crystal, symmetry, case, functional, remark, result, lab value
Cs2AgVS4(010) slab, Fddd, 17.4 Å film, N12, doubtful: it includes the strain energy of another functional's geometry, surface energy 0.2 J/m^2, -
gahnite (ZnAl2O4), -, "Pt on the Zn site, 1 in 4", DFT-r2SCAN, -, net spin magnetisation per cell 2 μ_B, -
Sn2WMoS8, P3m1, "neutral antisite S on the Sn sublattice (site 1 of 2), 36-atom cell, from the pure elements", optB88-vdW, doubtful: it includes the strain energy of another functional's geometry, E_form 0.4 eV, -
Ta2V3Sn, P6_3/mmc, -, DFT-PBEsol, -, mean density of states in a window of roughly ±0.4 eV centred on E_F 1.095 states/eV per atom, -
2H-SiC, -, "S on the C site, 1 in 18", TPSS, -, calculated widest gap in the density of states around E_F 1.929 eV; calculated E_LUMO − E_HOMO 0.000 eV, "undoped SiC (2H, P63mc): band gap = 3.3 eV (indirect)"
Zr2N2Te, P63/mmc, "(11-20) surface, 5.5 Å film", r2SCAN+SOC, doubtful: it includes the strain energy of another functional's geometry, surface energy 1.1 J/m^2, -
NbAuAl, I4mm, -, r2SCAN+SOC, -, atomic volume 16 A^3/atom, -
RbAuS2O8, P-1, "neutral O vacancy defect (site 2 of 4), 36-atom cell", DFT-PBEsol, -, calculated E_LUMO − E_HOMO 1.906 eV, -